Crystal, Functional, Remark, "E_th (thermochemical, 0 K) [eV]"
"dissociative (e, 2e) ionisation of an isolated Ni(allyl) molecule into allyl⁺ and atomic nickel", ωB97M-V//ωB97X-D3(BJ), "not checked against measurements; unsure, as CCSD(T) disagrees", 10.02